Computed values

An O atom (bonded to 2 In, 1 Ga and 1 Zn; to 1 In, 1 Ga and 1 Zn without the defect; 2.45 Å from the defect) at an O vacancy (charge +2; the missing O was bonded to 3 In and 1 Zn; nearest metals In at 2.2 Å, In at 2.4 Å, Zn at 2.5 Å, In at 2.5 Å and Zn at 3.1 Å) in amorphous-phase InGaZnO4 was studied in HSE06 on r2SCAN geometries (remark: such values missed their lab check; a learned potential made the glass), where its C_Q (e²qQ/h) of ¹⁷O equals -2.20 MHz.